First-principles data

- the gas-phase dissociative ionization e⁻ + GeH2(OH)2 → GeH(OH)2⁺ + H + 2 e⁻: CCSD(T)//ωB97X-D3(BJ) (remark: not checked against measurements) thermochemical threshold energy at 0 K 10.99 eV
- GeCl$_{4}$/Co(0001), clean surface, coverage 1.19 per nm², reacted: split into Ge (on Co) and 4 × Cl (on Co), 4 Ge-Cl bonds opened: vdW-DF2 (remark: the same calculation in r2SCAN+rVV10 missed its lab check) reactive adsorption energy from the gas (negative if exothermic) -3.62 eV
- gas-phase dissociative ionization e⁻ + ZnMe(OPh) → Zn(OPh)⁺ + CH3 + 2 e⁻: ωB97M-V//ωB97X-D3(BJ) (remark: not checked against measurements; a ground state's spin is unsure) thermochemical threshold energy at 0 K 10.79 eV
- ZnInGaO4 (R3m), Ir on Ga's site: r2SCAN with HSE06 band edges (remark: spin-orbit coupling matters here, and is left out; less sure for a partly filled d or f shell; a charge may not be stable; an unsure finite-size correction; the carriers may be the host's own; the host's gap may be too narrow) transition level above valence band (+3/+2) 0.26 eV, transition level below conduction band (+3/+2) 2.77 eV
- amorphous In-Ga-O with In:Ga = 2:1, Ga atom (bonded to 4 O at 1.84 to 1.91 Å), pristine, quenched model 1: r2SCAN meta-GGA (remark: such values missed their lab check; a learned potential made the glass) quadrupole coupling C_Q of ⁷¹Ga 18.3 MHz, field-gradient asymmetry η 0.43
- diamond cubic silicon (Fd$\bar{3}$m, no. 227), Co$_{\mathrm{Si}}$, total magnetic moment 1 μB for q = 0 and 2 μB for q = -1: HISS (remark: may be a broken-symmetry spin state; such barriers missed their lab check, and real ones can be far lower) Marcus capture barrier (electron capture at charge 0) 0.87 eV, Marcus capture barrier (hole capture at charge -1) 0.66 eV
- bulk ZnCl2 (Pna21), etch reaction ZnCl2(s) + HNMe2(g) → ZnCl(NMe2)(g) + HCl(g): rev-vdW-DF2//r2SCAN+rVV10 (remark: only r2SCAN+rVV10 has a lab check's verdict) overall reaction energy per atom removed 2.47 eV
- gas-phase electron-impact dissociative ionization BiO + e⁻ → Bi⁺ + O + 2e⁻: ωB97M-V//ωB97X-D3(BJ) (remark: not checked against measurements; an atom's spin-orbit lowering may be too small) thermochemical threshold energy at 0 K 10.74 eV